Computed values

Formula, Space group, Functional, Number of electrons in occupied 3d states per Ni atom, Band center ε_3d − EF of occupied Ni states [eV], Number of electrons in occupied 5d states per Au atom, Band center ε_5d − EF of occupied Au states [eV], Number of electrons in occupied 4s states per Ga atom, Band center ε_4s − EF of occupied Ga states [eV]
tetragonal Ni2AuGa2, P4/mbm, DFT (r2SCAN), 8.9, -1.98, 9.6, -4.97, 1.2, -7.36